Computed values

## P63mc AlN(10-10) on P63/mmc BN(0001)
r2SCAN+rVV10 with HSE06 band edges results
valence offset (film less substrate): -0.05 eV
conduction offset (film less substrate): 0.08 eV

## BaZnO2(0001)/ScAlN2(100) [wurtzite (11-20)] heterointerface
r2SCAN+rVV10 with HSE06 band edges results
valence offset (film less substrate): -1.30 eV
conduction offset (film less substrate): -1.53 eV

## c-BN(110)–CoGa interface
r2SCAN with HSE06 band edges results
remark: this method failed its lab check
electron barrier: 2.97 eV
hole barrier: 2.82 eV

## Nb21S8(110)/ScAl3(110)
r2SCAN+rVV10 results
work of separation: 3.47 J/m²
shortest distance across: 2.46 Å
contact potential: -0.42 eV

## Co2Si on 4H-SiC(000-1)
DFT (r2SCAN) results
interface energy: 2.00 J/m²

## La on AlN(10-10)
DFT (r2SCAN) results
interface energy: 0.98 J/m²

## R-3m Bi3Se4(0001) on P63/mmc MoSe2(0001)
r2SCAN+rVV10 with HSE06 band edges results
remark: this method failed a lab check: a barrier's change between two metals on one substrate
electron barrier: 0.82 eV
hole barrier: 0.58 eV

## GaAs(110)/InGaAs2(100) [zincblende (110)], fit 3
r2SCAN+rVV10 results
work of separation: 0.92 J/m²
shortest distance across: 2.45 Å
interface dipole: -0.02 eV

## MgGeAs2(110)/AgGaSe2(110) heterointerface, fit 3
r2SCAN+rVV10 results
remark: this method missed its lab check
valence offset (film less substrate): 0.21 eV
conduction offset (film less substrate): 0.61 eV

## InAs(100)/ZnTe(100) heterointerface, fit 2
r2SCAN+rVV10 results
valence offset (film less substrate): -0.25 eV

## Mo0.5W0.5S2 on PtTe2
r2SCAN+rVV10 with HSE06 band edges results
remark: this method failed a lab check: barrier for holes
hole barrier from the lower sheet into the upper: 1.422 eV

## PbFI on TiNBr
r2SCAN+rVV10 results
binding energy: 9.90 meV/Å²
spacing: 3.642 Å
interface dipole: -0.015 eV

## Si(110)–MoP interface
DFT (r2SCAN) results
interface energy: 1.41 J/m²

## P4/nmm LaOF(100) on Im-3m Ta(110)
r2SCAN+rVV10 results
remark: this method missed its lab check
static permittivity of the film's bulk crystal along the normal: 14.9
electronic permittivity of the film's bulk crystal along the normal: 3.55

## W(110) in contact with Ta2O5(100)
r2SCAN+rVV10 results
remark: this method failed a lab check: a work of adhesion's change between two substrates
work of separation: 1.97 J/m²
work of adhesion (at most twice the metal's surface energy): 1.97 J/m²
contact angle: 120 degrees

## YTaO4(11-1)/Cu2MgSiS4(010)
r2SCAN+rVV10 results
work of separation: 0.70 J/m²
shortest distance across: 2.09 Å
interface dipole: -0.98 eV

## R-3m PtTe(0001) on R-3m SrUO4(01-12)
r2SCAN+rVV10 with HSE06 band edges results
remark: this method failed a lab check: a barrier's change between two metals on one substrate
electron barrier: 1.25 eV
hole barrier: 2.11 eV

## LaSe(100)/InGaZnO4(11-20)
r2SCAN+rVV10 results
shortest distance across: 2.10 Å
interface dipole: -1.39 eV

## 6H-SiC(000-1)–PtGa2 interface
r2SCAN with HSE06 band edges results
remark: this method failed its lab check
electron barrier: 1.06 eV
hole barrier: 1.85 eV

## Ba3As2O8(0001)/PtF4(100) heterointerface
r2SCAN+rVV10 with HSE06 band edges results
valence offset (film less substrate): 1.26 eV
conduction offset (film less substrate): 4.22 eV

## Hf0.9Sr0.1O1.9/monolayer MoS2 gate stack
dielectric-dependent PBE0 results
remark: a learned potential made the glass; this method failed its lab check
calculated insulator gap: 6.129 eV

## I-42d AgAlSe2(101) on P4/nmm AgLaOS(102)
r2SCAN+rVV10 results
work of separation: 0.71 J/m²
shortest distance across: 1.74 Å
interface dipole: 0.89 eV

## I4/mcm Cr5B3(001) on Cmc21 SrBi2Ta2O9(100)
r2SCAN+rVV10 results
remark: this method failed a lab check: work of separation
work of separation: 3.61 J/m²

## interface of InP with In0.625Al0.375As0.875P0.125, pseudomorphic on InP(110)
HSE06 with spin–orbit coupling results
electron barrier from the first layer into the second: 0.115 eV
hole barrier from the first layer into the second: -0.234 eV
calculated first layer's gap: 1.384 eV
calculated second layer's gap: 1.266 eV